First-principles data

| compound | case | theory | remark | result |
|---|---|---|---|---|
| glassy Ga2O3 | reaction Ga-O + HF → Ga-F + H-O of one molecule with one Ga-O bond, at one 1.78 Å bond picked for a low product, with the attacked Ga bonded to 4 O, and the leaving O to 2 Ga at an angle of 140° to the bond | r²SCAN on r²SCAN+rVV10 geometries | the same calculation in r2SCAN+rVV10 missed its lab check on reaction energies; a learned potential made the glass; other bonds change too; the search is unsure in glasses with a metal; the molecule falls apart with no barrier; the attacked bond doesn't fully break | ΔE_r with respect to the isolated gas molecule and the empty glass host (exothermic if < 0) -1.67 eV |
| surface reaction P(CH3)3* → P(CH3)2* + CH3* on θ-phase CuAl2(101) (Al/Cu termination) | - | rev-vdW-DF2 | not checked against measurements | reaction energy with each species adsorbed separately -0.06 eV |